DFT results

At the HSE06@PBE level, Ge3N4 (P31c, no. 159) shows a calculated minimum direct band gap of 3.765 eV.

According to r²SCAN, TeSe (Imma) (remark: doubtful: it includes the strain energy of another functional's geometry) has a formation energy of 0.2 eV atom⁻¹.

At the SCAN level, TiHf2NbO8 (Pmmm) (+1.2% biaxial strain in the (100) plane) shows a magnetic moment of 0.0 μB/atom.

According to GGA-PBE, RbYAl8 (C2/m) has a N(E) within ~0.2 eV of EF of 0.262 states/eV per atom.

According to GGA-PBEsol, TiWNi2 (P4/mmm, no. 123) (at the lattice parameters of TiWRu2) has a N(E) within ~0.2 eV of EF of 1.561 states/eV per atom and a mean carrier speed at the Fermi energy of 2.303 10⁵ m/s.

According to PET-OMat-S (machine-learned potential), ordered Ta0.2Nb0.8N (C2/m, no. 12) has a bulk modulus B of 277 GPa.

At the WC level, Ti3CuAl2 (P2/m, no. 10) shows a N(E) within ~0.4 eV of EF of 0.953 states/eV per atom.

At the GGA-PBEsol level, layered perovskite RbLaTa2O7 shows a formation energy of -3.0 eV atom⁻¹.